PBEsol predicts that a neutral N vacancy defect in In4NPAs2 (P-42m) (relative to the pure elements, supercell of 32 atoms) has a formation energy of 1.0 eV.
r2SCAN gives a neutral Au vacancy defect (site 7 of 7) in MnAu14Ge (Amm2) (relative to the pure elements, supercell of 32 atoms) a formation energy of 0.3 eV.